crystal  case  method  remark  EF − EV [eV]
As-substituted 3C-SiC (F-43m, 1.56% of the C sublattice, dopant concentration 7.6×10²⁰ cm⁻³)  without spin-orbit coupling, periodic arrangement of neutral dopant atoms, undoped bulk r2SCAN cell dimensions  LAK on r2SCAN geometries  the same calculation in HSE06 missed its lab check; the Fermi level is uncertain  2.384